Calculated properties

[rev-vdW-DF2] adsorbed SiCl on Si-terminated Mo₃Si(110) carrying 11.8 pre-adsorbed O per nm², slab cell with a surface area of 1.35 nm² (remark: the surface itself rearranges; the layer rearranges into a higher form than its reference, and a lower one may exist; an adsorbed state may be short-lived; the layer has a lower arrangement that the search missed): nearest-neighbour distance from adsorbate Si to surface Si = 2.48 Å, shortest Si–Mo bond length between adsorbate and surface = 2.49 Å, intramolecular Si–Cl bond length of the adsorbed species = 2.06 Å
[HSE] alpha-quartz silicon dioxide, Liᵢ-Mg_Si pair, charge 0, spin 1/2, about C1 symmetry, nucleus: Si with 4 O at 1.60 to 1.63 Å, 3.32 Å from the atom with the most spin: site spin magnetisation (Voronoi-cell integration) = 0.000 electrons
[harmonic transition-state theory on rev-vdW-DF2] reaction SiH3N(CH3)2* → N(CH3)2* + SiH3* on Ni-terminated δ-Ni2Si(100) (axes b < a < c) precovered with 5.7 CO per nm², slab cell with a surface area of 1.05 nm² (remark: this method missed its lab check on clean surfaces' barriers; the layer rearranges into a higher form than its reference, and a lower one may exist; an adsorbed state may be short-lived; it may split as it lands; only an estimate, as no saddle converged; may be too fast, as any rise to the separated fragments isn't counted): 200 °C forward rate constant, log10(k/s⁻¹) = 2.9, 300 °C forward rate constant, log10(k/s⁻¹) = 4.5, 400 °C forward rate constant, log10(k/s⁻¹) = 5.6
[r²SCAN] zinc blende BeO doped with 33.3% Zn on the cation sites, fully relaxed, single Be₃₂Zn₁₆O₄₈ SQS (remark: not checked against measurements): a lattice parameter = 4.049 Å
[r2SCAN+rVV10] a free-standing (001) film of 6 cation layers cut from polar orthorhombic (Pca21) HfO2, polar axis c, with 3 H2O taken up on each face per 26 Å² cell, faces named by its polarization as cut (remark: not checked against measurements; the film left that phase as it relaxed, and what it became depends on the search; some molecules are loosely bound and turn easily; sensitive to the arrangement of H): difference in vacuum energy level, positively poled face minus negatively poled face = 0.88 eV
[rev-vdW-DF2] decomposition of surface-bound SiH₃CH₃ to surface-bound SiH₂CH₃ and H on Si-terminated MnP-type RhSi(011) (b < a < c) bearing a F precoverage of 10.1 per nm², slab cell with a surface area of 1.58 nm² (remark: this method missed its lab check on clean surfaces' barriers; the surface itself rearranges; the layer rearranges into a lower form than its reference; the layer has a lower arrangement that the search missed; counts from the reactant's rearranged layer; may include a further rebuilding of the surface; the barrier may be too low, as DFT didn't follow the whole path): barrier height from the adsorbed reactant to the transition state = 0.09 eV
[r2SCAN on HSE06 geometries] diamond (carbon), O_C-B_C pair, charge 0, spin 1/2, about Cs symmetry, nucleus: B with 3 C at 1.56 to 1.58 Å and 1 O at 1.58 Å, part of the defect, 2.81 Å from the atom with the most spin: e²qQ/h for ¹¹B = 3.56 MHz, site spin magnetisation (Voronoi-cell integration) = 0.002 electrons
[r²SCAN] amorphous In-Ga-Zn oxide (In:Ga:Zn = 1:3:6), Ga atom (with a share of the trapped electrons; neighbours O at 1.88, 1.88 and 1.95 Å; nearest metal Ga at 2.43 Å; 2.11 Å from the defect) at an O vacancy holding one H (charge -1; as H on metal; the missing O was bonded to 1 Ga and 3 Zn; nearest metals Zn at 1.9 Å, Zn at 2.0 Å, Ga at 2.1 Å, Zn at 2.7 Å and Ga at 2.8 Å) (remark: a learned potential made the glass; metals trap two of the electrons, and in HSE06 such forms are almost never as stable as charge +1): excess s-electron population in the atomic sphere over that of the same atom in the absence of the defect = 0.12
[RPBE] O transport along the coincidence interface of Mo(110) with Ru(0001), heterointerface cell of 15:16 surface cells at 24.7°, Ru lattice strained to fit by 3% and 0.9% (remark: the same calculation in r2SCAN missed its lab check; an idealized interface; the path in the bulk is nearly flat, and its top is unsure): activation energy in the easiest direction minus the bulk value = 0.68 eV, Qgb − Qv + E_seg (minimum over directions, E_seg < 0 for segregation) = -0.24 eV
[LDA on rescaled PBEsol geometries] Cu (copper) in Fm-3m, no. 225, kink on the close-packed B-type step (triangular microfacet) on the (111) surface, using the kinked (17 19 9) surface without reconstruction, kink separation 11.4 Å, terraces of width 7.3 Å (remark: the same calculation in r2SCAN+rVV10 missed its lab check; not converged with the slab's thickness or the k-mesh): average distance between independent, thermally generated kinks as estimated at 25 °C = 77 nm, average distance between independent, thermally generated kinks as estimated at 200 °C = 7.4 nm
[HSE06 on r2SCAN geometries] 3C-SiC (F-43m) with Zn on 6.25% of the Si sites (3.0×10²¹ cm⁻³), periodic array of neutral dopants, at the undoped r2SCAN lattice, no spin-orbit coupling (remark: not checked against measurements): theoretical forbidden energy gap of the dopant-free host = 2.223 eV
[LAK on r2SCAN geometries] a-InGaZnO (In:Ga:Zn = 2:1:2), O atom (bonded to 1 Ga and 3 Zn; 3.54 Å from the defect) at interstitial H (charge -1; as a hydroxyl; nearest metals Zn at 2.4 Å, In at 2.5 Å, Zn at 2.6 Å, Zn at 3.0 Å and In at 3.0 Å) (remark: such values missed their lab check; a learned potential made the glass; it may ionize in a larger cell; metals trap two of the electrons, and in HSE06 such forms are almost never as stable as charge +1; includes a lasting rearrangement of the glass; the sign means little, as η is near 1): electric quadrupole coupling constant C_Q of the O-17 nucleus = 2.96 MHz
[binary-encounter-Bethe (BEB) theory on G0W0 levels//ωB97X-D3(BJ)] gaseous MgCpBr, name: bromo(cyclopentadienyl)magnesium (remark: not checked against measurements): peak position of the electron-impact ionization cross section = 65 eV
[PBEsol at r2SCAN's lattice] HfZrO₄ (hafnium zirconate) in Pc, no. 7, Mg_Hf-C_O pair, polar orthorhombic phase, Hf and Zr in alternate (001) planes, charge -2, at a 3-fold site of O, C1 symmetry, local vibrational mode: the only one, mainly a stretch of O-C (remark: its lab check passed, but had no case like this): wave number within the harmonic approximation = 868 1/cm
[r²SCAN] Sb at the Σ13 (510)[001] symmetric tilt grain boundary in bcc Mo, one solute atom per 0.76 nm² (remark: not checked against measurements): surface segregation energy from a substitutional site in bulk Mo, solute at its most stable site on either fracture surface (negative if bound) = -3.52 eV
[HSE06 on r2SCAN+rVV10 geometries] a (111) superlattice of perovskite CaTiO3 and CaZrO3, 1 and 1 cation planes in turn, stress-free, space group P21/c (remark: not checked against measurements): theoretical VBM–CBM gap = 4.62 eV